crystal & space group & case & functional & remark & result \\
\hline
TiW2ReS8 & Pmm2 & - & GFN1-xTB (tight binding) & doubtful: it relaxed to a cell whose proportions differ from the given one's by over 8% & electronic density of states near the Fermi level (within about 0.4 eV) 0.493 states/eV per atom \\
Si4 Ta1 Ti2 V1 & Pmm2 & Nb-for-vanadium substitution, 1-in-4 replacement & DFT-PBE & - & electronic density of states near the Fermi level (within about 0.4 eV) 0.568 states/eV per atom \\
1T-TiS2 & P-3m1 & neutral Ti vacancy, under +1.5% of biaxial strain in the (0001) plane, 27-atom cell & PBE+D3(BJ) & doubtful: the cell, or its vacuum, may be too small for this result & electronic density of states near the Fermi level (within about 0.4 eV) 0.278 states/eV per atom \\
C15 CaPd$_{2}$ & - & Ni-for-Pd substitution, 1-in-16 replacement & DFT-PBE & - & electronic density of states near the Fermi level (within about 0.4 eV) 0.550 states/eV per atom \\
TaMoS4 & Pm & - & r2SCAN+rVV10 & doubtful & electronic density of states near the Fermi level (within about 0.4 eV) 0.392 states/eV per atom \\
Li1 Nb1 O1 S1 & Pmm2 & - & DFT-PBE & - & electronic density of states near the Fermi level (within about 0.4 eV) 0.355 states/eV per atom \\
Pt1 S1 Te1 & P-3m1 & Cl-for-Te substitution, 1-in-8 replacement & RPBE & - & electronic density of states near the Fermi level (within about 0.4 eV) 0.356 states/eV per atom \\
C2 Ta1 V1 & P4/mmm & neutral vanadium-on-Ta antisite, supercell of 32 atoms & r2SCAN+D3(BJ)+SOC & - & electronic density of states near the Fermi level (within about 0.4 eV) 0.474 states/eV per atom \\
A15 Ta$_{3}$Sn & - & - & LAK & doubtful: the average over energy may be far from the value at the Fermi level itself, and can even change the other way & electronic density of states near the Fermi level (within about 0.4 eV) 0.817 states/eV per atom \\
As1 I1 Nb1 & Cm & - & DFT (LDA) & - & electronic density of states near the Fermi level (within about 0.4 eV) 0.571 states/eV per atom \\
TaSTe & I-4m2 & - & DFT-PBEsol & - & electronic density of states near the Fermi level (within about 0.4 eV) 0.583 states/eV per atom \\
TiPtSe4 & P-3m1 & As substituting for Se (next to 3 Ti), 25% As & DFT (LDA) & - & electronic density of states near the Fermi level (within about 0.4 eV) 0.383 states/eV per atom \\
Fe1 Ni1 P1 & P-62m & - & DFT-PBEsol & - & electronic density of states near the Fermi level (within about 0.4 eV) 0.625 states/eV per atom; spin polarization around the Fermi energy -52.73 %; maximum atom-resolved spin moment 1.269 Bohr magnetons \\
TiNb3Al2C2 & P3m1 & B substituting for C (next to 6 Nb), 1 in 8 & DFT (r2SCAN) & - & electronic density of states near the Fermi level (within about 0.4 eV) 0.335 states/eV per atom \\
LaPt4In & F-43m & - & DFT-PBE & - & electronic density of states near the Fermi level (within about 0.4 eV) 0.438 states/eV per atom \\
Ag6ZnSi & Pmm2 & Li substituting for Zn, 1 in 4 & DFT (r2SCAN) & - & electronic density of states near the Fermi level (within about 0.4 eV) 0.264 states/eV per atom \\